r2SCAN+rVV10 run on α-cristobalite SiO2(101) with 4.9 single silanols per nm², band of the wag of CH2 bonded to C and N (2 modes per cell) at the reacting site after the step O-H* + SiMe3(NC4H8) → O-SiMe2(NC4H8)* + CH4, 1.6 nm² cell (remark: the product may have lower forms) finished: share of the named motion in the band = 67 %
r2SCAN+rVV10 run on hydroxylated m-HfO2(-111) with 2.3 terminal and 2.3 bridging OH groups per nm², band of the antisymmetric deformation of CH3 bonded to C (mixed with the scissor of CH2 bonded to two C; 2 modes per cell) at the reacting site after the step O-H* + Si(nPr)Cl3 → O-Si(nPr)Cl2* + HCl, 1.3 nm² surface cell (remark: the product may have lower forms) finished: share of the named motion in the band = 80 %
r2SCAN+rVV10 run on bare Ru(0001), band of the bend of CH bonded to two C and Ru (mixed with the antisymmetric deformation of CH3 bonded to C; C-C stretch of C bonded to two C and O; the highest in wavenumber of 4 such; one mode per cell) at the reacting site after the step Cu(acac)2 → Cu(acac)* + acac*, 1.0 nm² cell (remark: the product may have lower forms) finished: share of the named motion in the band = 29 %
r2SCAN+rVV10 run on hydroxylated α-Al2O3(0001), with 15.3 bridging OH per nm², band of the bend of CH bonded to two C and Ru (mixed with the C-C stretch of CH bonded to two C and Ru; the highest in wavenumber of 5 such; 2 modes per cell) at the reacting site after the step O-H* + RuCp2 → O-Ru(C5H5)* + CpH, 1.4 nm² cell (remark: the product may have lower forms) finished: share of the named motion in the band = 59 %
r2SCAN+rVV10 run on β-Si3N4(0001) with 6.0 NH2/nm² and 6.0 NH/nm², band of the wag of NH2 bonded to Si (mixed with the Si-N stretch of NH2 bonded to Hf and Si; one mode per cell) at the reacting site after the step N-H* + N-Hf(NH2)3* → (N)2Hf(NH2)2* + NH3 (earlier: HfCl4 binds at N-H and loses Cl as HCl, then NH3 replaces the grafted group's Cl with NH2, releasing HCl (three times)), 1.5 nm² surface cell (remark: the product may have lower forms) finished: share of the named motion in the band = 42 %
r2SCAN+rVV10 run on amorphous InGaZnO4 with 6.9 OH per nm², band of the bend of OH bonded to Ga and In (mixed with the antisymmetric deformation of SiH3 bonded to O; umbrella of SiH3 bonded to O; the higher in wavenumber of 2 such; one mode per cell) at the reacting site after the step O-H* + SiH3(NiPr2) → O-SiH3* + HNiPr2, 1.2 nm² cell (remark: one small patch, and a learned potential made the glass; the product may have lower forms) finished: share of the named motion in the band = 54 %
r2SCAN+rVV10 run on pristine Ir(111) slab, band of the rock of CH3 bonded to C (mixed with the twist of CH2 bonded to C and Ir; the highest in wavenumber of 3 such; 2 modes per cell) at the reacting site after the step ZnEt* → Zn* + Et* (earlier: ZnEt2 dissociates at its bond to Et), 1.0 nm² surface cell (remark: noisy force constants; the product may have lower forms) finished: share of the named motion in the band = 44 %
r2SCAN+rVV10 run on (2×1)-reconstructed Si(100) surface with each dimer capped by one NH2 and one H and all NH2 on the same side of the row, band of the antisymmetric deformation of CH3 bonded to C (mixed with the antisymmetric deformation of CH3 bonded to N; scissor of CH2 bonded to C and N; 7 modes per cell) at the reacting site after the step N-H* + Hf(NEtMe)4 → N-Hf(NEtMe)3* + HNEtMe, 1.2 nm² surface cell (remark: the product may have lower forms) finished: share of the named motion in the band = 61 %